Calculated properties

α-cristobalite SiO<sub>2</sub>(101) slab with 4.9 single Si–OH groups per square nanometer of surface, reaction O-SiHCl2* + OH → O-SiCl2* + H2O (hydrogen abstraction by a radical; following O-H* + SiHCl3 → O-SiHCl2* + HCl; the grafted Si is bonded to one O of the surface), simulation cell of area 1.63 nm² by HSE06-D3(BJ)//r²SCAN+rVV10 with a CCSD(T) cluster correction (remark: not checked against measurements; a higher saddle may lie on the way; depends by tenths of an eV on whether the radical is hydrogen-bonded; depends on whether the radical takes a hydrogen bond; the saddle covers only a later part of the step) → activation barrier (from the start of the path) 1.44 eV, transition-state energy (relative to the separated reactants) -0.14 eV
amorphous Si3N4 with 4.3 NH2 and 4.3 NH per nm², etch step (*N)3Si(OH) + H2O(g) + H2O(g) → (*N)2Si(OH)2 + *NH + H2O(g) (H2O breaking the Si-N back bond, with a second H2O as the proton's relay), at the Si that starts bonded to O at 1.65, N at 1.74, N at 1.75 and N at 1.77 Å, whose 1.75 Å bond breaks, 1.16 nm² cell by rev-vdW-DF2//r²SCAN+rVV10 (remark: r2SCAN+rVV10 missed its lab check on barriers; a lower path may exist; its edge-sharing tetrahedra may be unusually reactive; one patch of a glass that a learned potential made; one site of one small amorphous model; the surface is metastable, as it has a lower form) → activation barrier (from the adsorbed state) 2.70 eV, transition-state energy (relative to the separated reactants) 1.52 eV, reverse barrier (from the adsorbed products) 2.54 eV
Si(100)-(2×1), with one OH and one H on each dimer, and every OH on the same side of the row, reaction O-H* + O-SiH3* → (O)2SiH2* + H2 (later ligand exchange; following O-H* + SiH3(NiPr2) → O-SiH3* + HNiPr2; the grafted Si is bonded to one O of the surface), 1.18 nm² cell by RPBE//r²SCAN+rVV10 (remark: r2SCAN+rVV10 missed its lab check on barriers; may be largely strain) → activation barrier 1.74 eV, reverse barrier (from the adsorbed products) 2.24 eV
hydrogen-terminated germanium (111) with one Ge-H bond per top-layer atom, etch step (*Ge)SiCl3 + HCl(g) → *GeH + SiCl4(g) (HCl breaking the last Si-Ge back bond), in-plane cell area of 1.25 nm² by HSE06-D3(BJ)//r²SCAN+rVV10 with a ωB97M-V cluster correction (remark: r2SCAN+rVV10 missed its lab check on barriers) → activation barrier (from the adsorbed state) 2.27 eV, transition-state energy (relative to the separated reactants) 2.06 eV, reverse barrier (from the adsorbed products) 2.61 eV, overall barrier (largest rise from any state to a later one, desorption included) 2.27 eV